{"formula": "In2Al2As3Sb", "sg": "R3m", "case": "+1% uniaxial strain along [1-100]", "xc": "SG4", "lowest optical-branch frequency at the BZ center (negative for an imaginary mode) [cm-1]": 25.01}
{"formula": "SrTiSi2O7", "sg": "Cmcm", "case": "uniaxial ε_[001] = +1.5%, ε⊥ = 0", "xc": "PBEsol", "lowest optical-branch frequency at the BZ center (negative for an imaginary mode) [cm-1]": 63.30, "relative permittivity εr (electronic contribution, averaged over directions)": 3.296, "directionally averaged long-wavelength refractive index": 1.815}
{"formula": "wurtzite CdTe", "sg": "P63mc", "xc": "AM05", "lowest optical-branch frequency at the BZ center (negative for an imaginary mode) [cm-1]": 30.81}
{"formula": "RbNaS", "sg": "F-43m", "xc": "PBEsol", "lowest optical-branch frequency at the BZ center (negative for an imaginary mode) [cm-1]": 110.8, "relative permittivity εr (electronic contribution, averaged over directions)": 3.501, "directionally averaged long-wavelength refractive index": 1.871, "birefringence n∥ − n⊥ relative to the optic axis": 0.000}
{"formula": "B3As2Sb", "sg": "P3m1", "case": "-2.25% isotropic strain within the (10-10) plane", "xc": "r2SCAN", "lowest optical-branch frequency at the BZ center (negative for an imaginary mode) [cm-1]": 101.0, "directionally averaged lattice thermal conductivity κL at room temperature [W m-1 K-1]": 355.0, "lattice contribution to the thermal conductivity normal to the c axis at room temperature [W m-1 K-1]": 428.3, "κL along the c axis at room temperature [W m-1 K-1]": 208.3, "isotropic average of the lattice thermal conductivity tensor at room temperature in the absence of isotopic disorder [W m-1 K-1]": 425.1}
{"formula": "CaTe", "sg": "P63/mmc", "case": "at 1.5 GPa, started as wurtzite", "xc": "PBEsol", "lowest optical-branch frequency at the BZ center (negative for an imaginary mode) [cm-1]": 54.55, "relative permittivity εr (electronic contribution, averaged over directions)": 5.249, "directionally averaged long-wavelength refractive index": 2.291, "birefringence n∥ − n⊥ relative to the optic axis": 0.288}
{"formula": "Rb2TeO3", "sg": "P321", "case": "+1.5% (0001) biaxial strain, out-of-plane dimension fixed", "xc": "HSE06", "lowest optical-branch frequency at the BZ center (negative for an imaginary mode) [cm-1]": 49.26}
{"formula": "K2Li2SeTe", "sg": "P4mm", "case": "under uniaxial strain of -2.4% in the [110] direction", "xc": "r2SCAN+D3(BJ)", "lowest optical-branch frequency at the BZ center (negative for an imaginary mode) [cm-1]": 80.92, "relative permittivity εr (electronic contribution, averaged over directions)": 3.972, "directionally averaged long-wavelength refractive index": 1.993}
{"formula": "Hf3Zn2In", "sg": "P4/mmm", "xc": "HSE06", "lowest optical-branch frequency at the BZ center (negative for an imaginary mode) [cm-1]": 61.04}
{"formula": "MgLaCu2", "sg": "Fm-3m", "case": "+3.6% isotropic strain within the (111) plane", "xc": "PET-OMAD-S (machine-learned potential)", "lowest optical-branch frequency at the BZ center (negative for an imaginary mode) [cm-1]": 46.56}
{"formula": "K2ZrBr5I", "sg": "I4mm", "xc": "PET-MAD-S 1.6 (machine-learned potential)", "lowest optical-branch frequency at the BZ center (negative for an imaginary mode) [cm-1]": -32.93}
{"formula": "MgYScCo2", "sg": "I-4m2", "xc": "r2SCAN", "lowest optical-branch frequency at the BZ center (negative for an imaginary mode) [cm-1]": 103.7}